| crystal | space group | case | experiment | theory | result |
|---|---|---|---|---|---|
| titanite-type CaGe2O5 | No. 15 | - | - | PBEsol | onset of strong absorption (10 per μm) 4.362 eV; reflectance at 589 nm 11.84 %; refractive index at 589 nm 2.049; extinction coefficient at 589 nm 0.000; refractive index at 193 nm 2.331; extinction coefficient at 193 nm 0.576 |
| NiAs-type barium oxide | No. 194 | -2.4% biaxial strain in the (11-20) plane | unstrained BaO (Fm-3m): refractive index = 1.98 (at 589.3 nm, 293 K) | GW (G0W0@PBEsol) | onset of strong absorption (10 per μm) 4.855 eV; reflectance at 589 nm 12.01 %; refractive index at 589 nm 2.061; extinction coefficient at 589 nm 0.000; refractive index at 193 nm 2.324; extinction coefficient at 193 nm 0.796 |
| Mg8SnSi3O16 | Pm | - | - | DD-r2SCANH | onset of strong absorption (10 per μm) 7.584 eV; reflectance at 589 nm 5.059 %; refractive index at 589 nm 1.580; extinction coefficient at 589 nm 0.000; refractive index at 193 nm 1.715; extinction coefficient at 193 nm 0.000 |
| SnCuLiMgSTe3 | No. 1 | - | - | GW (G0W0@r2SCAN) | onset of strong absorption (10 per μm) 1.938 eV; reflectance at 589 nm 30.15 %; refractive index at 589 nm 3.213; extinction coefficient at 589 nm 0.807; refractive index at 193 nm 2.223; extinction coefficient at 193 nm 2.085 |
| SiSSe | No. 14 | +2% uniaxial strain along [001] | - | HSE06+D3 | onset of strong absorption (10 per μm) 4.350 eV; reflectance at 589 nm 14.70 %; refractive index at 589 nm 2.243; extinction coefficient at 589 nm 0.000; refractive index at 193 nm 2.874; extinction coefficient at 193 nm 1.081 |
| Sc2Ba2O5 | No. 55 | at 2 GPa | - | PBEsol | onset of strong absorption (10 per μm) 4.409 eV; reflectance at 589 nm 15.02 %; refractive index at 589 nm 2.265; extinction coefficient at 589 nm 0.000; refractive index at 193 nm 2.301; extinction coefficient at 193 nm 1.221 |
| HfGe2SiO8 | No. 59 | - | - | r2SCAN | onset of strong absorption (10 per μm) 5.055 eV; reflectance at 589 nm 11.55 %; refractive index at 589 nm 2.030; extinction coefficient at 589 nm 0.000; refractive index at 193 nm 2.389; extinction coefficient at 193 nm 0.457 |
| ScHSSe | No. 36 | +2% biaxial strain in the (010) plane | - | HSE06+D3(BJ) | onset of strong absorption (10 per μm) 3.140 eV; reflectance at 589 nm 18.14 %; refractive index at 589 nm 2.484; extinction coefficient at 589 nm 0.000; refractive index at 193 nm 1.724; extinction coefficient at 193 nm 1.399 |
| RuO4 | C2/c | - | - | r2SCAN+D3(BJ) | onset of strong absorption (10 per μm) 2.803 eV; reflectance at 589 nm 23.22 %; refractive index at 589 nm 2.860; extinction coefficient at 589 nm 0.000; refractive index at 193 nm 1.759; extinction coefficient at 193 nm 1.469 |
| MoV2S2Se4 | No. 156 | - | - | r2SCAN+rVV10 | onset of strong absorption (10 per μm) 1.208 eV; reflectance at 589 nm 36.76 %; refractive index at 589 nm 3.736; extinction coefficient at 589 nm 1.096; refractive index at 193 nm 1.339; extinction coefficient at 193 nm 1.879 |
| zinc oxide | No. 156 | -2.4% uniaxial strain along [11-20] | unstrained ZnO (wurtzite, P63mc): refractive index = 2.008 (one of two listed values) | DD-RSH-CAM | onset of strong absorption (10 per μm) 3.461 eV; reflectance at 589 nm 9.666 %; refractive index at 589 nm 1.902; extinction coefficient at 589 nm 0.000; refractive index at 193 nm 1.846; extinction coefficient at 193 nm 0.326 |
| Li8WSe3O16 | P2 | - | - | GW (G0W0@r2SCAN) | onset of strong absorption (10 per μm) 5.852 eV; reflectance at 589 nm 8.398 %; refractive index at 589 nm 1.816; extinction coefficient at 589 nm 0.000; refractive index at 193 nm 2.226; extinction coefficient at 193 nm 0.397 |
| BPH5Br | No. 36 | - | - | MS0 | onset of strong absorption (10 per μm) 5.833 eV; reflectance at 589 nm 6.920 %; refractive index at 589 nm 1.714; extinction coefficient at 589 nm 0.000; refractive index at 193 nm 2.168; extinction coefficient at 193 nm 0.417 |
| SrHfP2O8 | P-3 | - | - | r2SCAN | onset of strong absorption (10 per μm) 6.043 eV; reflectance at 589 nm 7.090 %; refractive index at 589 nm 1.726; extinction coefficient at 589 nm 0.000; refractive index at 193 nm 2.152; extinction coefficient at 193 nm 0.475 |
| SnSc2CdO6 | No. 146 | +1% uniaxial strain along [0001] | - | r2SCAN | onset of strong absorption (10 per μm) 4.473 eV; reflectance at 589 nm 12.79 %; refractive index at 589 nm 2.114; extinction coefficient at 589 nm 0.000; refractive index at 193 nm 2.482; extinction coefficient at 193 nm 1.323 |
| Ba2OTe | No. 129 | -2% biaxial strain in the (001) plane | - | PBEsol | onset of strong absorption (10 per μm) 2.763 eV; reflectance at 589 nm 22.40 %; refractive index at 589 nm 2.781; extinction coefficient at 589 nm 0.193; refractive index at 193 nm 1.877; extinction coefficient at 193 nm 1.905 |
| CeNiGe | P63/mmc | - | - | PBEsol | onset of strong absorption (10 per μm) 0.312 eV; reflectance at 589 nm 52.88 %; refractive index at 589 nm 2.913; extinction coefficient at 589 nm 3.068; refractive index at 193 nm 1.858; extinction coefficient at 193 nm 2.370 |
| 2H-silver aluminate | - | +1.2% biaxial strain in the (11-20) plane | - | PBEsol | onset of strong absorption (10 per μm) 2.885 eV; reflectance at 589 nm 21.77 %; refractive index at 589 nm 2.749; extinction coefficient at 589 nm 0.000; refractive index at 193 nm 0.932; extinction coefficient at 193 nm 0.764 |
| zinc metasilicate | No. 62 | on the lattice of ZnGeO3 | unstrained ZnSiO3 (amorphous): refractive index = 1.65 (at 589 nm) | r2SCAN | onset of strong absorption (10 per μm) 5.067 eV; reflectance at 589 nm 10.99 %; refractive index at 589 nm 1.992; extinction coefficient at 589 nm 0.000; refractive index at 193 nm 2.348; extinction coefficient at 193 nm 0.349 |
| Al2B6N5P3 | P3m1 | +1% uniaxial strain along [1-100] | - | TM | onset of strong absorption (10 per μm) 3.384 eV; reflectance at 589 nm 23.25 %; refractive index at 589 nm 2.862; extinction coefficient at 589 nm 0.031; refractive index at 193 nm 3.061; extinction coefficient at 193 nm 1.552 |
| Zn2PbCs2S4 | No. 12 | +1.6% biaxial strain in the (001) plane | - | PBEsol | onset of strong absorption (10 per μm) 2.873 eV; reflectance at 589 nm 23.64 %; refractive index at 589 nm 2.892; extinction coefficient at 589 nm 0.035; refractive index at 193 nm 2.000; extinction coefficient at 193 nm 1.510 |
| Be2Si2BiAs3 | No. 5 | - | - | DD-r2SCANH | onset of strong absorption (10 per μm) 2.503 eV; reflectance at 589 nm 35.11 %; refractive index at 589 nm 3.908; extinction coefficient at 589 nm 0.050; refractive index at 193 nm 1.609; extinction coefficient at 193 nm 2.854 |
| TaInP2O8 | No. 12 | - | - | r2SCAN | onset of strong absorption (10 per μm) 4.428 eV; reflectance at 589 nm 10.04 %; refractive index at 589 nm 1.927; extinction coefficient at 589 nm 0.000; refractive index at 193 nm 1.637; extinction coefficient at 193 nm 0.975 |
| HfLi2SSe2 | No. 12 | - | - | HSE06 | onset of strong absorption (10 per μm) 2.824 eV; reflectance at 589 nm 23.06 %; refractive index at 589 nm 2.847; extinction coefficient at 589 nm 0.052; refractive index at 193 nm 2.423; extinction coefficient at 193 nm 1.552 |
| AlGa3Se3S | No. 156 | at 3 GPa | - | HSE06+D3(BJ) | onset of strong absorption (10 per μm) 3.602 eV; reflectance at 589 nm 22.76 %; refractive index at 589 nm 2.825; extinction coefficient at 589 nm 0.000; refractive index at 193 nm 2.518; extinction coefficient at 193 nm 2.446 |
| CuSrSeF | No. 129 | +1.5% biaxial strain in the (001) plane | - | HSE06 | onset of strong absorption (10 per μm) 3.477 eV; reflectance at 589 nm 17.35 %; refractive index at 589 nm 2.428; extinction coefficient at 589 nm 0.000; refractive index at 193 nm 2.086; extinction coefficient at 193 nm 1.169 |
| Ru2As3Bi | No. 6 | - | - | MVS | onset of strong absorption (10 per μm) 1.095 eV; reflectance at 589 nm 46.50 %; refractive index at 589 nm 4.847; extinction coefficient at 589 nm 1.432; refractive index at 193 nm 1.291; extinction coefficient at 193 nm 2.640 |
| Hg3MgS2Se2 | Cmm2 | - | - | PBEsol | onset of strong absorption (10 per μm) 1.841 eV; reflectance at 589 nm 31.15 %; refractive index at 589 nm 3.349; refractive index at 193 nm 2.221; extinction coefficient at 193 nm 1.629 |
| LaY5Sc2O12 | P1 | at 9 GPa | - | HSE06 | onset of strong absorption (10 per μm) 6.684 eV; reflectance at 589 nm 10.17 %; refractive index at 589 nm 1.937; extinction coefficient at 589 nm 0.000; refractive index at 193 nm 2.481; extinction coefficient at 193 nm 0.009 |
| LiNaK4B2P4 | No. 8 | - | - | PBEsol | onset of strong absorption (10 per μm) 2.297 eV; reflectance at 589 nm 27.84 %; refractive index at 589 nm 3.229; extinction coefficient at 589 nm 0.121; refractive index at 193 nm 1.613; extinction coefficient at 193 nm 1.599 |
| Sn2Cd2S3Se | Pmm2 | on the lattice of Pb2Cd2S3Se | - | CAM-B3LYP | onset of strong absorption (10 per μm) 4.427 eV; reflectance at 589 nm 15.71 %; refractive index at 589 nm 2.313; extinction coefficient at 589 nm 0.000; refractive index at 193 nm 2.856; extinction coefficient at 193 nm 0.812 |
| GaAgSO | No. 7 | P1 order with 50% unlike pairs | - | TASK | onset of strong absorption (10 per μm) 3.273 eV; reflectance at 589 nm 16.48 %; refractive index at 589 nm 2.366; refractive index at 193 nm 2.305; extinction coefficient at 193 nm 1.068 |